First-principles data

interstitial tungsten embedded within a suspended 2H-phase WS₂ monolayer subjected to 2% equibiaxial compression | dielectric-dependent range-separated hybrid r2SCAN | equilibrium charge state at midgap: 0.00 e | most positive stable charge state: 1 e | most negative stable charge state: -1 e
Pt_Te defect in a free-standing 2H-MoTe₂ monolayer | r2SCAN+rVV10 | equilibrium charge state at midgap: 0.00 e